Simulation summary

bare (110) face of tungsten, HfCl4 adsorbed on a full inhibitor layer of (tert-butyl)(dimethylamino)dimethylsilane (bound by SiMe2(tBu)(NMe2) → SiC8H20N* + ½ H2; 2.0 per nm²), cell footprint 1.48 nm², gas pressure set to 10 Pa; transition-state theory on r²SCAN+rVV10 (remark: not checked against measurements; it binds more strongly between the inhibitors; rates may be too high at low temperature; with estimated vibrations); log10 of the equilibrium fractional coverage by the intact molecule, ignoring reactions (250 °C): -8.8
hydroxylated h-La2O3(0001) with 10.0 OH nm⁻², bis(ethylcyclopentadienyl)ruthenium adsorbed on a full inhibitor layer of butanethiol (bound by BuSH + OH* → C4H9S* + H2O; 5.8 per nm²), cell footprint 1.20 nm², gas pressure set to 10 Pa; transition-state theory on HSE06-D3(BJ)//r²SCAN+rVV10 (remark: not checked against measurements; crowded by its periodic images; the slab has a lower form; the surface has many forms, and lower ones may exist; with estimated vibrations); log10 of the equilibrium fractional coverage by the intact molecule, ignoring reactions (250 °C): -9.8
bare (0001) face of cobalt, dimethylbis(methylcyclopentadienyl)hafnium adsorbed, cell footprint 1.47 nm², gas pressure set to 10 Pa; transition-state theory on optB88-vdW//r²SCAN+rVV10 (remark: not checked against measurements); log10 of the equilibrium fractional coverage by the intact molecule, ignoring reactions (250 °C): -5.6
bare (111) face of copper, (1-ethyl-1,4-cyclohexadiene)(ethylbenzene)ruthenium adsorbed on a full inhibitor layer of pyridine (bound by pyridine → C5H4N* + ½ H2; 4.7 per nm²), less one molecule per cell,, cell footprint 1.48 nm², gas pressure set to 10 Pa; transition-state theory on optB88-vdW//r²SCAN+rVV10 (remark: not checked against measurements; with estimated vibrations); log10 of the equilibrium fractional coverage by the intact molecule, ignoring reactions (250 °C): -4.9
amorphous TiO2 with 4.1 OH per nm², carrying the product of O-H* + Ru(acac)3 → O-Ru(acac)2* + Hacac, H2 adsorbed, cell footprint 1.46 nm², gas pressure set to 10 Pa; transition-state theory on r²SCAN+rVV10 (remark: not checked against measurements; one patch of a glass that a learned potential made; the precursor's own reaction is doubtful); log10 of the equilibrium fractional coverage by the intact molecule, ignoring reactions (250 °C): -8.3
amorphous WO3 slab with a surface OH density of 4.1 per nm², modeling the native oxide on tungsten, MoCl5 adsorbed on a full inhibitor layer of 3-hexyne (bound by hexyne + H* → C6H11*; 2.7 per nm²), less one molecule per cell,, cell footprint 1.46 nm², gas pressure set to 10 Pa; transition-state theory on r²SCAN+rVV10 (remark: not checked against measurements; one patch of a glass that a learned potential made; with estimated vibrations); log10 of the equilibrium fractional coverage by the intact molecule, ignoring reactions (400 °C): -7.7
bare TiN(100), Mo(CO)6 adsorbed on a full inhibitor layer of 1,3-dimethylimidazol-2-ylidene (bound by IMe → C5H7N2* + ½ H2; 3.4 per nm²), less one molecule per cell,, 1.78 nm² cell, gas at 10 Pa; transition-state theory on rev-vdW-DF2//r²SCAN+rVV10 (remark: not checked against measurements; with estimated vibrations); log10 of the equilibrium fractional coverage by the intact molecule, ignoring reactions (250 °C): -7.5
wurtzite CoO(0001) with 5.7 bridging OH per nm² (a model of cobalt's native oxide), carrying the product of O-H* + Mo(NMe2)4 → O-Mo(NMe2)3* + HNMe2, H2 adsorbed, cell footprint 1.40 nm², gas pressure set to 10 Pa; transition-state theory on r²SCAN+rVV10 (remark: not checked against measurements; the precursor's own reaction is doubtful; the reference surface relaxed to a lower form); log10 of the equilibrium fractional coverage by the intact molecule, ignoring reactions (250 °C): -8.0
model ruthenium native oxide, disordered RuO2 on Ru(0001), OH density 3.8 per nm², tetrakis(ethylmethylamido)hafnium adsorbed, cell footprint 1.57 nm², gas pressure set to 10 Pa; transition-state theory on optB88-vdW//r²SCAN+rVV10 (remark: not checked against measurements; a lower, reacted state exists; includes a change of the surface's moments; includes a rearrangement of the surface; its electronic state is in doubt; one patch of a glass that a learned potential made); log10 of the equilibrium fractional coverage by the intact molecule, ignoring reactions (250 °C): 0.0
a-Si2N2O with mixed termination (1.7 NH2 + 3.4 OH + 3.4 NH per nm²), (1-ethyl-1,4-cyclohexadiene)(ethylbenzene)ruthenium adsorbed, cell footprint 1.18 nm², gas pressure set to 10 Pa; transition-state theory on r²SCAN+rVV10 (remark: not checked against measurements; one patch of a glass that a learned potential made; the slab has a lower form); log10 of the equilibrium fractional coverage by the intact molecule, ignoring reactions (250 °C): -5.8
Mo native oxide, modeled as a-MoO3 with 4.1 OH/nm², MoO2Cl2 adsorbed on a full inhibitor layer of acetic acid (bound by AcOH + OH* → C2H3O2* + H2O; 4.1 per nm²), cell footprint 1.46 nm², gas pressure set to 10 Pa; transition-state theory on rev-vdW-DF2//r²SCAN+rVV10 (remark: not checked against measurements; a structure isn't fully relaxed; one patch of a glass that a learned potential made; the reference layer relaxed to a lower form; with estimated vibrations); log10 of the equilibrium fractional coverage by the intact molecule, ignoring reactions (400 °C): -9.7
amorphous Ta2O5 with 4.7 OH per nm² on which Mo(cht)(CO)3 has adsorbed as Mo(cht)(CO)2* with release of CO, H2 adsorbed, cell footprint 1.27 nm², gas pressure set to 10 Pa; transition-state theory on HSE06-D3(BJ)//r²SCAN+rVV10 (remark: not checked against measurements; one patch of a glass that a learned potential made; the slab has a lower form); log10 of the equilibrium fractional coverage by the intact molecule, ignoring reactions (250 °C): -8.4
bare (0001) face of ruthenium, tricarbonyl(trimethylenemethane)ruthenium adsorbed on a full inhibitor layer of (tert-butyl)(dimethylamino)dimethylsilane (bound by SiMe2(tBu)(NMe2) → SiC8H20N* + ½ H2; 1.9 per nm²), cell footprint 1.57 nm², gas pressure set to 10 Pa; transition-state theory on r²SCAN+rVV10 (remark: not checked against measurements; it binds more strongly between the inhibitors; with estimated vibrations); log10 of the equilibrium fractional coverage by the intact molecule, ignoring reactions (250 °C): -8.4
amorphous HfO2 with 6.7 OH per nm², tetrakis(dimethylamido)hafnium adsorbed on a full inhibitor layer of benzotriazole (bound by benzotriazole + OH* → C6H4N3* + H2O; 4.2 per nm²), 1.19 nm² cell, gas at 10 Pa; transition-state theory on ωB97M-V//r²SCAN+rVV10 (remark: not checked against measurements; one patch of a glass that a learned potential made; with estimated vibrations); log10 of the equilibrium fractional coverage by the intact molecule, ignoring reactions (250 °C): -6.6
bare Pt(111), MoCl5 adsorbed on a full inhibitor layer of butanethiol (bound by BuSH → C4H9S* + ½ H2; 5.4 per nm²), less one molecule per cell,, 1.67 nm² cell, gas at 10 Pa; transition-state theory on optB88-vdW//r²SCAN+rVV10 (remark: not checked against measurements; the inhibitors move aside, over an unknown barrier; with estimated vibrations); log10 of the equilibrium fractional coverage by the intact molecule, ignoring reactions (400 °C): -3.5
methylated amorphous SiO2 with 2.8 Si-CH3/nm² and 1.4 OH/nm² (model of SiOCH), H2 adsorbed on a full inhibitor layer of butanoic acid (bound by nPrCOOH + OH* → C4H7O2* + H2O; 0.7 per nm²), cell footprint 1.45 nm², gas pressure set to 10 Pa; transition-state theory on rev-vdW-DF2//r²SCAN+rVV10 (remark: r2SCAN+rVV10 missed its lab check on layers' densities and losses; one patch of a glass that a learned potential made; the slab may have a lower form); log10 of the equilibrium fractional coverage by the intact molecule, ignoring reactions (250 °C): -6.8
Cu native-oxide surrogate, Cu2O(100) with 5.6 bridging OH per square nanometer, bis(ethylcyclopentadienyl)ruthenium adsorbed on a full inhibitor layer of 3-hexyne (bound by hexyne + H* → C6H11*; 2.8 per nm²), cell footprint 1.43 nm², gas pressure set to 10 Pa; transition-state theory on HSE06-D3(BJ)//r²SCAN+rVV10 (remark: not checked against measurements; with estimated vibrations); log10 of the equilibrium fractional coverage by the intact molecule, ignoring reactions (250 °C): -8.0
amorphous Al2O3 surface with an OH density of 7.2 nm⁻², (cyclopentadienyl)indium adsorbed on a full inhibitor layer of aniline (bound by aniline + OH* → C6H6N* + H2O; 4.5 per nm²), cell footprint 1.11 nm², gas pressure set to 10 Pa; transition-state theory on HSE06-D3(BJ)//r²SCAN+rVV10 (remark: not checked against measurements; one patch of a glass that a learned potential made; the slab has a lower form; with estimated vibrations); log10 of the equilibrium fractional coverage by the intact molecule, ignoring reactions (250 °C): -9.5
Si(100)-(2×1) surface with one OH and one H per dimer and all OH groups aligned on one side of the row, MoCl5 adsorbed on a full inhibitor layer of (dimethylamino)trimethylsilane (bound by SiMe3(NMe2) + H* → SiC3H9* + C2H7N; 3.4 per nm²), less one molecule per cell,, cell footprint 1.18 nm², gas pressure set to 10 Pa; transition-state theory on r²SCAN+rVV10 (remark: not checked against measurements; an electron may have moved between the precursor and the surface; with estimated vibrations); log10 of the equilibrium fractional coverage by the intact molecule, ignoring reactions (400 °C): -4.7
bare TiSi2(001) in the C54 phase, H2O adsorbed on a full inhibitor layer of butanethiol (bound by BuSH → C4H9S* + H*; 5.1 per nm²), cell footprint 1.57 nm², gas pressure set to 10 Pa; transition-state theory on r²SCAN+rVV10 (remark: this method missed its lab check on layers' densities and losses; the slab has a lower form); log10 of the equilibrium fractional coverage by the intact molecule, ignoring reactions (250 °C): -9.1
NH2/NH-terminated amorphous Si3N4 (4.3 NH2/nm², 4.3 NH/nm²), bis(acetylacetonato)dicarbonylruthenium adsorbed, cell footprint 2.33 nm², gas pressure set to 10 Pa; transition-state theory on r²SCAN+rVV10 (remark: not checked against measurements; one patch of a glass that a learned potential made; the slab has a lower form); log10 of the equilibrium fractional coverage by the intact molecule, ignoring reactions (250 °C): -6.5
bare (111) face of rhodium, MoO2Cl2 adsorbed on a full inhibitor layer of butanethiol (bound by BuSH → C4H9S* + ½ H2; 7.0 per nm²), cell footprint 0.99 nm², gas pressure set to 10 Pa; transition-state theory on optB88-vdW//r²SCAN+rVV10 (remark: not checked against measurements; its electronic state is in doubt; r2SCAN+rVV10's magnetism here may be an artefact; with estimated vibrations); log10 of the equilibrium fractional coverage by the intact molecule, ignoring reactions (400 °C): -9.0
clean (010) surface of orthorhombic NiSi (Pnma, b < a and b < c), bis(ethylcyclopentadienyl)ruthenium adsorbed, cell footprint 1.13 nm², gas pressure set to 10 Pa; transition-state theory on rev-vdW-DF2//r²SCAN+rVV10 (remark: not checked against measurements; crowded by its periodic images; the adsorbed molecule has a nearly broken bond; the slab has a lower form); log10 of the equilibrium fractional coverage by the intact molecule, ignoring reactions (250 °C): 0.0
hydroxylated m-ZrO2(-111) with 4.5 × 10¹⁴ bridging OH/cm², tetrakis(dimethylamido)zirconium adsorbed on a full inhibitor layer of butanethiol (bound by BuSH + OH* → C4H9S* + H2O; 3.0 per nm²), cell footprint 1.33 nm², gas pressure set to 10 Pa; transition-state theory on HSE06-D3(BJ)//r²SCAN+rVV10 (remark: not checked against measurements; with estimated vibrations); log10 of the equilibrium fractional coverage by the intact molecule, ignoring reactions (250 °C): -12.4